Simulation summary

AlPd2Sr (space group R-3m) | DFT-PBEsol | bulk modulus 62 GPa
TiAgYS4 (space group Imma) | DFT-r2SCAN | formation energy -1.53 eV/atom
Cd2AlGaBi2Te2 (space group Pm) | SevenNet-0 (machine-learned potential) | volume 35.2 Å³/atom
Au2Sr4O (space group I4/mmm) | DFT-HSE06 | density of states within about 0.4 eV of the Fermi level 0.326 states/eV per atom